Simulation summary

According to r²SCAN, Sc6MgMn2 (Immm) has a net moment of 0.00 μB/atom.
At the r²SCAN level, Ce4TiO4S4 (C2/m) shows a net moment of 0.31 μB/atom.
At the r²SCAN+rVV10 level, RbMnPS4 (I4/mcm) shows a net moment of 0.00 μB/atom.
At the r²SCAN level, MnSi2 (I4/mmm) shows a net moment of 0.00 μB/atom.
At the r²SCAN level, Hf3Fe2 (P4/mmm) shows a net moment of 0.00 μB/atom.
At the r²SCAN level, Ca2MgReN4 (Pmn2_1) shows a net moment of 0.00 μB/atom.
At the r²SCAN level, BaNbNiAs2 (I-4m2) shows a net moment of 0.00 μB/atom.
According to r²SCAN+rVV10, MnN2S2 (P-1) has a net moment of 0.00 μB/atom.
According to r²SCAN, Ti6NiGa2 (P-62m) has a net moment of 0.00 μB/atom.
At the r²SCAN level, Fe3RuAl4 (P4/mmm) shows a net moment of 0.00 μB/atom.
At the r²SCAN+U+rVV10 level, CsMnInI4 (P2_1/m) shows a net moment of 0.00 μB/atom.
According to r²SCAN, MgMnInS4 (Imma) has a net moment of 0.57 μB/atom.
At the r²SCAN level, Li3ScU2S6 (C2/m) shows a net moment of 0.50 μB/atom.
At the r²SCAN level, Fe3Co4Ir (P4/mmm) shows a net moment of 2.18 μB/atom.
At the r²SCAN+U level, BaYCo2O5 (P1) shows a net moment of 0.07 μB/atom.
At the r²SCAN level, Y3Rh2Si2 (Pbcm) shows a net moment of 0.09 μB/atom.
According to r²SCAN+U, Sr2GaMoO6 (P21/c) has a net moment of 0.10 μB/atom.
According to r²SCAN+U, CrSO4·3H2O (Cc) has a net moment of 0.00 μB/atom.
According to r²SCAN, NaAmGeO4 (Pnma) has a net moment of 0.86 μB/atom.
At the r²SCAN+U level, Sr2CrF8 (C2/m) shows a net moment of 0.18 μB/atom.
At the r²SCAN+U level, V4O5F7 (P1) shows a net moment of 0.06 μB/atom.
According to r²SCAN+rVV10, Cs3Cu2HgCl9 (P-3m1) has a net moment of 0.00 μB/atom.
At the r²SCAN level, V4WRu3 (Pmmm) shows a net moment of 0.16 μB/atom.
According to r²SCAN, LaMnGe2 (P2_1/m) has a net moment of 0.00 μB/atom.